Calculated properties

An In atom (bonded to 3 Cu of the surface) of reacted InI3 (split into In (on Cu) and 3 × I (on Cu)) on bare Cu(111) slab (areal coverage of 1.14 per square nanometer) was studied in r2SCAN+rVV10 (remark: other products may be lower), where its length of the shortest bond from indium to surface copper equals 2.69 angstrom, its longest In–Cu(surf) bond length equals 2.93 angstrom and its height relative to the topmost heavy atom of the surface before adsorption equals 2.4 angstrom.